DFT results

When InAl$_{5}$As$_{4}$Sb$_{2}$ (space group P3m1, No. 156) is calculated with PBEsol, the enthalpy of formation is -0.25 eV/atom.
When TiAlTa2C4 (space group P2/m) is calculated with rVV10, the enthalpy of formation is -0.43 eV/atom.
We ran r2SCAN+D3(BJ)-ATM on ordered Cs$_{0.5}$Li$_{0.5}$I (space group Immm, No. 71) (remark: doubtful: it includes the strain energy of another functional's geometry) and found that its enthalpy of formation is -1.77 eV/atom.
When Li$_{2}$Ca$_{2}$BrCl$_{5}$ (space group P1, No. 1) is calculated with SevenNet-0 (machine-learned potential), the enthalpy of formation is -2.18 eV/atom.
When CaCu$_{2}$In (space group Fm$\bar{3}$m, No. 225) is calculated with rSCAN, the enthalpy of formation is -0.15 eV/atom.
When LaYGaAl (space group F$\bar{4}$3m, No. 216) is calculated with HSE06, the enthalpy of formation is -0.55 eV/atom.
When WCuNi$_{2}$ (space group I$\bar{4}$m2, No. 119) is calculated with r2SCAN+rVV10, the enthalpy of formation is 0.17 eV/atom.
When ordered ZnSe$_{0.5}$Te$_{0.5}$ (space group P3m1, No. 156) is calculated with MACE-MPA-0+D3(BJ) (machine-learned potential), the enthalpy of formation is -0.51 eV/atom.
We ran r²SCAN on CdZn$_{2}$O$_{3}$ (space group P31m, No. 157) and found that its enthalpy of formation is -1.45 eV/atom.
We ran LDA on Li$_{5}$InO$_{4}$ (space group P2/m, No. 10) (remark: doubtful: it includes the strain energy of another functional's geometry) and found that its enthalpy of formation is -2.02 eV/atom.
When Ba2ZnCuAl6 (space group R-3m) is calculated with HSE06, the enthalpy of formation is -0.10 eV/atom.
When Hf$_{2}$RhGa (space group P4/mmm, No. 123) is calculated with r²SCAN, the enthalpy of formation is -0.61 eV/atom.